With DD-PBE0 on HSE06 geometries, we obtain for Ca replacing Al next to Ge replacing Al in α-Al2O3 (R-3c) (charge +2, spin 1, about C1 symmetry, nucleus: Ca with 6 O at 2.07 to 2.35 Å, part of the defect, 4.13 Å from the atom with the most spin) (remark: the isotropic part lacks core polarization) a ⁴³Ca Fermi contact coupling of -12.8 MHz and an anisotropic ⁴³Ca hyperfine constant b (A∥ = a + 2b) of -1.65 MHz.